Simulation summary

formula, space group, system, theory, remark, calculated energy gap [eV], observed
trigonal Bi2CaMg2, #164, biaxially strained by -1.5% in the (0001) plane, vdW-DF3-opt2, -, 0.7, -
tetragonal Al2VZr, #123, -, HSE06, -, 0.0, -
hexagonal Cl3KV, #194, -, r2SCAN, not the ground state, 1.4, -
hexagonal Hf2S, #194, biaxially strained by -2.4% in the (10-10) plane, HSE06, -, 0.0, -
orthorhombic ordered In0.75Al0.25P0.5Sb0.5, #35, with the lattice vectors of In3AlP2As2, PBEsol, -, 0.5, -
OZn, -, sheared by +4.5% between the [0001] and [1-100] axes, HSE06, -, 2.5, "unstrained OZn (hexagonal, P63mc): band gap = 3.3 eV"
trigonal Br6CsGeSb, #149, -, r2SCAN0, -, 4.3, -
orthorhombic Ga2LaZr2, #69, -, HSE06, -, 0.0, -
orthorhombic IrNbZr2, #40, -, HSE06, -, 0.0, -
orthorhombic ordered Ga0.8Al0.2P0.8Sb0.2, #44, "(001)-plane biaxial strain: -3%, cell clamped out of plane", HSE06, -, 1.0, -
orthorhombic C4VW3, #38, -, PBEsol, -, 0.0, -
tetragonal Ru6SiZn, #123, with the lattice vectors of Fe6ZnSi, PBEsol+SOC, -, 0.0, -